r²SCAN run on Hf1 O4 Si1 (I4_1/amd), B_Si–Ti_Hf center, charge -1, atom: Ti with 8 O at 2.00 to 2.65 Å, part of the defect finished: Bader charge of Ti (ground state) = 2.38 e
r2SCAN on r2SCAN+rVV10 geometries run on hydroxylated hexagonal La2O3(0001) with a surface OH concentration of 10.0 × 10¹⁴ cm⁻², Ti atom (in Cl3Ti; bonded to 3 Cl, and to 3 O of the surface) of the adsorbed product of the step O-H* + TiCl4 → O-TiCl3* + HCl, at a coverage of 0.83/nm² (remark: one of several forms of this termination; the surface is metastable, as it has a lower form; the product may have lower forms; a little less sure, as it converged slowly) finished: Bader charge of Ti (with the core hole, counting its charge) = 1.93 e, adsorbate's gain of Bader electrons with the core hole (which overstates the charge transfer) = 0.74
r2SCAN on r2SCAN+rVV10 geometries run on hydroxylated monoclinic ZrO2(-111) surface (4.5 bridging OH/nm²), Ti atom (in Cl3Ti; bonded to 3 Cl, and to 2 O of the surface) of the adsorbed product of the step O-H* + TiCl4 → O-TiCl3* + HCl, at a coverage of 0.75/nm² (remark: the product may have lower forms) finished: Bader charge of Ti (ground state) = 2.11 e